Task: estimate the r²SCAN result for Ba7Ga10 (R-3m).
Answer: states at the Fermi level per eV per atom of its element (Ba 5d) 0.41, states at the Fermi level per eV per atom of its element (Ga 4s) 0.021 and states at the Fermi level per eV per atom of its element (Ga 4p) 0.22

Task: estimate the r²SCAN result for trinickel silicide (I4/mmm).
Answer: states at the Fermi level per eV per atom of its element (Ni 3d) 0.53 and states at the Fermi level per eV per atom of its element (Si 3p) 0.21

Task: estimate the r²SCAN result for TiAu8Zn2 (C2/m).
Answer: states at the Fermi level per eV per atom of its element (Ti 3d) 1.75, states at the Fermi level per eV per atom of its element (Au 5d) 0.083 and states at the Fermi level per eV per atom of its element (Zn 3d) 0.005

Q: What does r²SCAN give for Mg3Pt2Ag (P4/mmm)?
A: The states at the Fermi level per eV per atom of its element (Pt 5d) is 0.16 and the states at the Fermi level per eV per atom of its element (Ag 4d) is 0.031.

Q: What does r²SCAN give for Pd3InSn2 (Cmcm)?
A: The states at the Fermi level per eV per atom of its element (Pd 4d) is 0.23, the states at the Fermi level per eV per atom of its element (In 5s) is 0.078, the states at the Fermi level per eV per atom of its element (In 5p) is 0.42, the states at the Fermi level per eV per atom of its element (Sn 5s) is 0.070 and the states at the Fermi level per eV per atom of its element (Sn 5p) is 0.57.

Task: estimate the r²SCAN result for Sc5HfRu6 (Immm).
Answer: states at the Fermi level per eV per atom of its element (Sc 3d) 0.42, states at the Fermi level per eV per atom of its element (Hf 5d) 0.46 and states at the Fermi level per eV per atom of its element (Ru 4d) 0.56

Q: What does r²SCAN give for Ni3Pt4Al2 (C2/m)?
A: The states at the Fermi level per eV per atom of its element (Ni 3d) is 1.09, the states at the Fermi level per eV per atom of its element (Pt 5d) is 0.45 and the states at the Fermi level per eV per atom of its element (Al 3p) is 0.19.

Q: What does r²SCAN give for Mn3AlC2 (P6_3/mmc)?
A: The states at the Fermi level per eV per atom of its element (Mn 3d) is 0.25, the states at the Fermi level per eV per atom of its element (Al 3p) is 0.12 and the states at the Fermi level per eV per atom of its element (C 2p) is 0.068.

Q: What does r²SCAN give for La6RuGa2 (P-62m)?
A: The states at the Fermi level per eV per atom of its element (La 5d) is 0.92, the states at the Fermi level per eV per atom of its element (La 4f) is 0.10, the states at the Fermi level per eV per atom of its element (Ru 4d) is 0.54, the states at the Fermi level per eV per atom of its element (Ga 4s) is 0.011 and the states at the Fermi level per eV per atom of its element (Ga 4p) is 0.44.

Q: What does r²SCAN give for CaYCu2Ge2 (P-3m1)?
A: The states at the Fermi level per eV per atom of its element (Ca 3d) is 0.20, the states at the Fermi level per eV per atom of its element (Y 4d) is 0.33, the states at the Fermi level per eV per atom of its element (Cu 3d) is 0.13, the states at the Fermi level per eV per atom of its element (Ge 4s) is 0.011 and the states at the Fermi level per eV per atom of its element (Ge 4p) is 0.57.

Task: estimate the r²SCAN result for Ba3In3Sn8 (Immm).
Answer: states at the Fermi level per eV per atom of its element (Ba 5d) 0.31, states at the Fermi level per eV per atom of its element (In 5s) 0.11, states at the Fermi level per eV per atom of its element (In 5p) 0.22, states at the Fermi level per eV per atom of its element (Sn 5s) 0.068 and states at the Fermi level per eV per atom of its element (Sn 5p) 0.31

Task: estimate the r²SCAN result for Mg6ZrBi (Amm2).
Answer: states at the Fermi level per eV per atom of its element (Zr 4d) 1.40, states at the Fermi level per eV per atom of its element (Bi 6s) 0.017 and states at the Fermi level per eV per atom of its element (Bi 6p) 0.30